Simulation summary

Sc$_3$CP (space group Cmcm); HSE12; density of states within about 0.2 eV of the Fermi energy 0.406 states/eV per atom
CuCoY$_2$ (space group P4/mmm); r2SCAN meta-GGA (remark: not the ground state); density ρ 6.170 g/cm^3; average distance from each atom to its closest neighbor 2.957 Å; lattice constant a 3.441 Å; unit-cell parameter c 6.825 Å; mean bond length between the Cu site and its 8 nearest neighbours 3.002 Å
Cu$_3$RhTiHf (space group P4mm); r2SCAN meta-GGA; ΔE$_f$ -0.35 eV per atom
Ti$_7$Si$_4$ (space group R-3m); DFT (PBEsol); density ρ 4.438 g/cm^3; average distance from each atom to its closest neighbor 2.587 Å; lattice constant a 5.333 Å; unit-cell parameter c 20.39 Å; average first-shell bond length around the Si site 2.650 Å
Zn$_2$Cd$_3$Te$_4$Se (space group Cm), at 6 GPa; HSE06 hybrid DFT; calculated bandgap energy 1.86 eV
MoCu3 (space group Pmmm); MACE-MPA-0 (machine-learned potential) (remark: doubtful: it relaxed to a cell whose proportions differ from the given one's by over 8%); V/N 12.9 Å³ per atom
W$_6$Mo (space group C2/m), at 3 GPa; SCAN; density of states within about 0.2 eV of the Fermi energy 0.441 states/eV per atom
AuAsS$_4$ (space group C2/c); r2SCAN meta-GGA; ΔE$_f$ 0.00 eV per atom
alpha-UNa$_2$O$_4$, +3% shear strain between [100] and [010]; DD-RSH-CAM; calculated bandgap energy 6.02 eV
CdLi$_4$N$_2$ (space group C2/m), +2.4% biaxial strain in the (0001) plane; r2SCAN+D4; average electron effective mass 0.62 m_e
Mg$_4$Se$_2$STe (space group I-42m); PET-OMat-S (machine-learned potential); ΔE$_f$ -1.19 eV per atom
AgPdBr$_6$ (space group C2/m), +1.5% biaxial strain in the (001) plane, other dimensions held; TASK; calculated bandgap energy 0.00 eV
Cu2InBSe4 (space group Ama2); DFT (PBEsol) (remark: doubtful: it relaxed to a cell whose proportions differ from the given one's by over 8%); energy relative to the ordered I-4 structure 36.45 meV per atom
K2BaCd2S4 (space group C2/m); PBEsol+D3(BJ) (remark: doubtful: it includes the strain energy of another functional's geometry); ΔE$_f$ -1.21 eV per atom
Cu$_5$Ru$_3$Ta$_8$ (space group P4mm); MACE-MPA-0 (machine-learned potential); Voigt–Reuss–Hill shear modulus 61.45 GPa; Hill Young's modulus E$_H$ 167.2 GPa; C$_{11}$ 306.3 GPa; C$_{12}$ 127.4 GPa; C$_{13}$ 159.9 GPa; C$_{33}$ 284.3 GPa
VS$_2$H (space group R3m), on the lattice of NbS2H; DFT-LDA; C$_{33}$ 13.33 GPa; Poisson's ratio ν$_H$ in the Hill approximation 0.131
Ca3Ga4Si2 (space group C2/m); PET-MAD-S 1.6 (machine-learned potential); V/N 21.8 Å³ per atom
NiY$_2$Ge$_3$ (space group P6/mmm), -3% biaxial strain in the (11-20) plane; r2SCAN meta-GGA; density of states within about 0.4 eV of the Fermi energy 0.351 states/eV per atom; E$_{strain}$ 23.84 meV per atom; average in-plane stress (σ$_{xx}$ + σ$_{yy}$)/2 (tensile > 0) -6.686 GPa
Sc3Al (space group Pm-3m); DFT (PBEsol); density of states within about 0.2 eV of the Fermi energy 1.392 states/eV per atom; avg. Fermi velocity v$_F$ 2.315 10⁵ m/s; Voigt–Reuss–Hill shear modulus 45.26 GPa; Hill Young's modulus E$_H$ 111.1 GPa; C$_{11}$ 112.8 GPa; C$_{12}$ 45.63 GPa
Sc$_4$YN$_5$ (space group R-3m), -2% uniaxial strain along [1-100]; r2SCAN meta-GGA; ⟨ε$_⊥$⟩ 0.405 %
Zn$_2$Be$_2$STe$_3$ (space group Pmm2), at 1 GPa; TASK; 50th-percentile optical transition energy 6.495 eV
PbSiGe$_2$ (space group Amm2), on the lattice of SnSiGe2; DFT (PBEsol); calculated bandgap energy 0.00 eV
CdPbSTe (space group R3m), at 0.5 GPa; r2SCAN+rVV10; calculated bandgap energy 0.37 eV
PtMnS$_2$ (space group R-3m), spins ferromagnetic; DFT (PBEsol); density of states within about 0.4 eV of the Fermi energy 0.508 states/eV per atom; near-E$_F$ spin polarization 16.13 %; highest spin magnetic moment among all atomic sites 1.860 μ_B